According to r2SCAN+rVV10, the band of the O-H stretch of weakly hydrogen-bonded OH bonded to Si (the higher in wavenumber of 2 such; one mode per cell) at the reacting site after the step Mg-O-H* + HfCl4 → Mg-O-HfCl3* + HCl (earlier: MgCp2 binds at O-H and loses Cp as CpH, then H2O replaces the grafted group's Cp with OH, releasing CpH) on α-cristobalite SiO2(101) with 4.9 single silanols per nm² (1.6 nm² cell) (remark: not checked against measurements; the product may have lower forms) has an infrared intensity (per cell, field normal to the surface) of 4.7 km/mol.

According to GGA-PBEsol, the band of the symmetric Mo-O stretch of O bonded to Mo and Si (mixed with the Si-O stretch of O bonded to Mo and Si; one mode per cell) at the reacting site after the step O-H* + O-MoO2Cl* → (O)2MoO2* + HCl (earlier: MoO2Cl2 binds at O-H and loses Cl as HCl) on Si(100)-(2×1), with one OH and one H on each dimer, and every OH on the same side of the row (1.2 nm² cell) (remark: not checked against measurements; the product may have lower forms) has an infrared intensity (per cell, field normal to the surface) of 1.6 km/mol.